Computed values

DFT (r2SCAN) predicts that an In atom (with a share of the trapped electrons; neighbours O at 2.16, 2.18, 2.23 and 2.28 Å; nearest metal Ga at 2.86 Å; 2.08 Å from the defect) at an O vacancy holding one H (charge -1; as H on metal; the missing O was bonded to 2 In, 1 Ga and 1 Zn; nearest metals Ga at 1.8 Å, In at 2.1 Å, In at 2.2 Å, Zn at 2.2 Å and In at 3.5 Å) in amorphous mixed oxide of indium, gallium and zinc in the atomic proportions 5:1:3 (remark: such values missed their lab check, which had only other elements; a learned potential made the glass; it may ionize in a larger cell; metals trap two of the electrons, and in HSE06 such forms are almost never as stable as charge +1; the sign means little, as η is near 1) has a ¹¹⁵In quadrupolar coupling constant C_Q of -247 MHz and a quadrupolar asymmetry parameter ηQ of 1.
LAK on r²SCAN geometries predicts that an In atom (bonded to 5 O; 3.03 Å from the defect) at an O vacancy with one H 2.5 Å away (charge -1; as H on metal; the missing O was bonded to 3 In and 1 Ga; the metals nearest to the vacant site are Ga at 1.6 Å, In at 2.1 Å, In at 2.2 Å, In at 2.4 Å and In at 3.6 Å) in amorphous mixed oxide of indium, gallium and zinc in the atomic proportions 10:1:1 (remark: such values missed their lab check, which had only other elements; a learned potential made the glass; the structure isn't a minimum in HSE06; metals trap two of the electrons, and in HSE06 such forms are almost never as stable as charge +1) has a ¹¹⁵In quadrupolar coupling constant C_Q of -200 MHz.